1. face-centered cubic Ni: DFT (LDA) bulk modulus 254 GPa; vs experimental value: bulk modulus 177.3 GPa (fcc)
2. HgNa$_4$Sb$_2$ in R$\bar{3}$m, no. 166: WC bulk modulus 19 GPa